Calculations on Nb on W's site in amorphous WSi2 (mean over sites) with PBEsol on r2SCAN geometries (remark: not checked against measurements; a learned potential made the glass; sites were chosen for an easy hop of the host's atom) yield an energy gained on bringing a W vacancy from far away to a neighbouring site of -0.08 eV, an energy barrier for hopping into an adjacent W vacancy of 1.69 eV and a ΔQ relative to W self-diffusion (ΔE_m − E_b, vacancy mechanism, E_b > 0 for attraction) of -0.58 eV. With DFT-r2SCAN, we obtain for Nb_W in a-W36Si14N50 (averaged over the different sites) (remark: not checked against measurements; a learned potential made the glass; sites were chosen for an easy hop of the host's atom) an energy gained on bringing a W vacancy from far away to a neighbouring site of 0.20 eV, an energy barrier for hopping into an adjacent W vacancy of 1.19 eV and a ΔQ relative to W self-diffusion (ΔE_m − E_b, vacancy mechanism, E_b > 0 for attraction) of -0.49 eV. Calculations on Na_W in a-WSi2 (averaged over the different sites) with PBEsol on r2SCAN geometries (remark: not checked against measurements; a learned potential made the glass; some hops don't start from their lowest state; some hops differ from the host atom's; only 1 site gave a value; sites were chosen for an easy hop of the host's atom) yield an energy gained on bringing a W vacancy from far away to a neighbouring site of 0.09 eV and a ΔQ relative to W self-diffusion (ΔE_m − E_b, vacancy mechanism, E_b > 0 for attraction) of -2.25 eV.